Calculated properties

[r2SCAN+rVV10] freestanding Hf0.5Zr0.5O2 membrane with (001) faces and 6 cation layers, derived from the tetragonal P42/nmc polymorph, indexed on a 3.6 × 3.6 × 5.2 Å cell, Hf and Zr in alternate planes, in-plane lattice relaxed, with areas as cut, bare (remark: not checked against measurements; the film left that phase as it relaxed, and what it became depends on the search): effective coordination number (ECoN) of cation layer 1, counted from the surface (average of the two surfaces) = 5.2, effective coordination number (ECoN) of cation layer 2, counted from the surface (average of the two surfaces) = 6.3, effective coordination number (ECoN) of cation layer 3, counted from the surface (average of the two surfaces) = 6.6
[r2SCAN+rVV10] free-standing (100) slab of cubic (Fm-3m) HfO2 with 6 cation layers, bare slab, symmetry preserved (remark: not checked against measurements; keeps its phase only while its symmetry is held): effective coordination number (ECoN) of cation layer 1, counted from the surface (average of the two surfaces) = 5.3, effective coordination number (ECoN) of cation layer 2, counted from the surface (average of the two surfaces) = 7.7, effective coordination number (ECoN) of cation layer 3, counted from the surface (average of the two surfaces) = 7.9
[r2SCAN+rVV10] a free-standing (100) film of 6 cation layers cut from antipolar orthorhombic (Pbca) ZrO2, indexed on a 10.1 × 5.3 × 5.1 Å cell, with 2 × (O replaced by 2 F) on each face per 27 Å² cell (remark: not checked against measurements): effective coordination number (ECoN) of cation layer 1, counted from the surface (average of the two surfaces) = 6.6, effective coordination number (ECoN) of cation layer 2, counted from the surface (average of the two surfaces) = 6.5, effective coordination number (ECoN) of cation layer 3, counted from the surface (average of the two surfaces) = 6.8